First-principles data

According to PBE0-D3(BJ)/SMD//B3LYP-D4, H3PO4-assisted hydrolysis of the Ge-H bond in GeH2(SiH3)-H, a SiGe cluster model, in water (3 further explicit waters, etchant at 1 mol/L, direct path with no adduct) (remark: this method missed its lab check; the change with temperature is unreliable; ωB97M-V's barriers for Ge and SiGe are far above those from measured etch rates) has a decadic logarithm of the Eyring–Polanyi rate per bond in s⁻¹ at 80 °C with etchant at 1 mol dm⁻³ of -10.6 and a decadic logarithm of the Eyring–Polanyi rate per bond in s⁻¹ at 160 °C with etchant at 1 mol dm⁻³ of -8.0.
At the PBE0-D3(BJ)/SMD//B3LYP-D4 level, the aqueous Si(GeH3)3-OH + HF2⁻ reaction (Si–O cleavage, SiGe cluster model) (3 further explicit waters, etchant at 1 mol/L, associative path) (remark: this method missed its lab check; the change with temperature is unreliable) shows a decadic logarithm of the Eyring–Polanyi rate per bond in s⁻¹ at 80 °C with etchant at 1 mol dm⁻³ of 2.8.
According to ωB97M-V/C-PCM//B3LYP-D4, the aqueous oxidation of the Ga-P bond of Ga(OH)2(H2O)-PH2 (a cluster model of GaP) by H2O2 (6 further explicit waters, etchant at 1 mol/L, multistep oxidation) (remark: this method missed its lab check; the change with temperature is unreliable; probably too high, as this functional overestimates saddles with a long O-O bond; the metal has fewer neighbors than in many solids, so may react far more easily than its film; the metal may hold too few waters; ωB97M-V's barriers on metals are below measured ones) has a decadic logarithm of the Eyring–Polanyi rate per bond in s⁻¹ at 80 °C with etchant at 1 mol dm⁻³ of -1.2.
According to LC-ωPBE-D3(BJ)/SMD//B3LYP-D4, the aqueous cleavage of the Ti-N bond of Ti(OH)3-NHTi(OH)3 (a cluster model of the oxidised surface of a nitride of Ti) by two HF (3 further explicit waters, etchant at 1 mol/L, its parts already together, a path on which the metal first binds the new group) (remark: this method missed its lab check; the metal has fewer neighbors than in many solids, so may react far more easily than its film; the metal may hold too few waters; ωB97M-V's barriers on metals are below measured ones; forms with a further bridge, which can be much lower, were left out) has a common logarithm of the transition-state theory (TST) rate per bond per second with 1 molar pre-associated etchant at 25 °C of 5.7.
At the LC-ωPBE-D3(BJ)/SMD//B3LYP-D4 level, the aqueous oxidation of the Si-Si bond of Si(SiH3)(OH)2-SiH3 (a cluster model of silicon) by Br2 (3 further explicit waters, etchant at 1 mol/L, one-step oxidation) (remark: this method missed its lab check; the change with temperature is unreliable) shows a decadic logarithm of the Eyring–Polanyi rate per bond in s⁻¹ at 80 °C with etchant at 1 mol dm⁻³ of -0.5.
According to ωB97M-V/C-PCM//B3LYP-D4, the aqueous cleavage of the Hf-O bond of HfF3-OSi(OH)3 (a cluster model of a silicate of Hf) by H2O2 (keeping its O-O bond) (3 further explicit waters, etchant at 1 mol/L, a path on which the metal first binds the new group) (remark: this method missed its lab check; the change with temperature is unreliable; B3LYP-D4 and ωB97M-V disagree, so the saddle may be misplaced; the metal has fewer neighbors than in many solids, so may react far more easily than its film; the metal may hold too few waters; ωB97M-V's barriers on metals are below measured ones; forms with a further bridge, which can be much lower, were left out) has a decadic logarithm of the Eyring–Polanyi rate per bond in s⁻¹ at 80 °C with etchant at 1 mol dm⁻³ of 5.2.
According to LC-ωPBE-D3(BJ)/SMD//B3LYP-D4, the splitting of the Si–Si bond of the SiGe model cluster SiF3-Si(SiH3)2GeH3 on reaction with the F⁻ anion under aqueous conditions (3 further explicit waters, etchant at 1 mol/L, associative path) (remark: this method missed its lab check; the change with temperature is unreliable; the vibrations don't confirm a saddle) has a decadic logarithm of the Eyring–Polanyi rate per bond in s⁻¹ at 80 °C with etchant at 1 mol dm⁻³ of 3.3.
At the PBE0-D3(BJ)/SMD//B3LYP-D4 level, the aqueous Sc(OH)2(H2O)-OSc(OH)2(H2O) + HF2⁻ reaction (Sc–O cleavage, Sc2O3 cluster model) (3 further explicit waters, etchant at 1 mol/L, a path on which the metal first binds the new group) (remark: this method missed its lab check; the metal has fewer neighbors than in many solids, so may react far more easily than its film; the metal may hold too few waters; ωB97M-V's barriers on metals are below measured ones; forms with a further bridge, which can be much lower, were left out) shows a decadic logarithm of the Eyring–Polanyi rate per bond in s⁻¹ at 25 °C with etchant at 1 mol dm⁻³ of 4.1.
At the PBE0-D3(BJ)/SMD//B3LYP-D4 level, the aqueous cleavage of the Si-O bond of Si(OH)3-OSO2OH (a cluster model of SiO2 in sulfuric acid) by OH⁻ with N(CH3)4⁺ (3 further explicit waters, etchant at 1 mol/L, its parts already together, associative path) (remark: this method missed its lab check; the change with temperature is unreliable; rough, as its top isn't a saddle) shows a common logarithm of the transition-state theory (TST) rate per bond per second with 1 molar pre-associated etchant at 80 °C of 6.1.
According to ωB97M-V/C-PCM//B3LYP-D4, the aqueous cleavage of the Si-Ge bond of SiH3-GeH3 (a cluster model of SiGe) by HF with H3O⁺ (3 further explicit waters, etchant at 1 mol/L, its parts already together, direct path with no adduct) (remark: this method missed its lab check; the change with temperature is unreliable; ωB97M-V's barriers for Ge and SiGe are far above those from measured etch rates) has a common logarithm of the transition-state theory (TST) rate per bond per second with 1 molar pre-associated etchant at 80 °C of -9.4.
According to ωB97M-V/C-PCM//B3LYP-D4, the aqueous cleavage of the Si-Ge bond of SiH2(GeH3)-GeH3 (a cluster model of SiGe) by HF2⁻ (2 further explicit waters, etchant at 1 mol/L, associative path) (remark: this method missed its lab check; the change with temperature is unreliable; ωB97M-V's barriers for Ge and SiGe are far above those from measured etch rates) has a decadic logarithm of the Eyring–Polanyi rate per bond in s⁻¹ at 80 °C with etchant at 1 mol dm⁻³ of -0.7.
At the r²SCAN-D4/SMD//B3LYP-D4 level, H3PO4-mediated Si–O bond hydrolysis in Si(GeH3)3–OH (SiGe cluster model) in water (3 further explicit waters, etchant at 1 mol/L, associative path) (remark: this method missed its lab check; the change with temperature is unreliable) shows a decadic logarithm of the Eyring–Polanyi rate per bond in s⁻¹ at 80 °C with etchant at 1 mol dm⁻³ of -0.6 and a decadic logarithm of the Eyring–Polanyi rate per bond in s⁻¹ at 160 °C with etchant at 1 mol dm⁻³ of 0.0.
According to PBE0-D3(BJ)/SMD//B3LYP-D4, the wet-etch step in which aqueous H3PO4 breaks the Si-N bond of SiH3-NHSiH3 (a cluster representing high-hydrogen-content nitride or polysilazane) (3 further explicit waters, etchant at 1 mol/L, associative path) (remark: this method missed its lab check; the change with temperature is unreliable; rough, as its top isn't a saddle; ωB97M-V's Si-N barriers are far below those from measured etch rates) has a decadic logarithm of the Eyring–Polanyi rate per bond in s⁻¹ at 80 °C with etchant at 1 mol dm⁻³ of 3.4 and a decadic logarithm of the Eyring–Polanyi rate per bond in s⁻¹ at 160 °C with etchant at 1 mol dm⁻³ of 3.3.
According to PBE0-D3(BJ)/SMD//B3LYP-D4, HF-mediated Si-O bond rupture of Si(C(CH3)3)(OH)2-OSiH3 with H3O⁺ in aqueous solution, a cluster model of a low-dielectric-constant film or silane monolayer (3 further explicit waters, etchant at 1 mol/L, its parts already together, associative path) (remark: this method missed its lab check; the change with temperature is unreliable) has a common logarithm of the transition-state theory (TST) rate per bond per second with 1 molar pre-associated etchant at 80 °C of -0.5.
At the ωB97M-V/C-PCM//B3LYP-D4 level, the aqueous cleavage of the Si-Ge bond of SiH2(OH)-GeH3 (a cluster model of SiGe) by NH2O⁻ (3 further explicit waters, etchant at 1 mol/L, associative path) (remark: this method missed its lab check; the change with temperature is unreliable; ωB97M-V's barriers for Ge and SiGe are far above those from measured etch rates) shows a decadic logarithm of the Eyring–Polanyi rate per bond in s⁻¹ at 80 °C with etchant at 1 mol dm⁻³ of 7.1.
At the r²SCAN-D4/SMD//B3LYP-D4 level, the aqueous cleavage of the Si-O bond of Si(NH2)2(OH)-OSiH3 (a cluster model of silicon oxynitride) by OH⁻ with N(CH3)4⁺ (3 further explicit waters, etchant at 1 mol/L, its parts already together, associative path) (remark: this method missed its lab check; the change with temperature is unreliable) shows a common logarithm of the transition-state theory (TST) rate per bond per second with 1 molar pre-associated etchant at 80 °C of 4.8.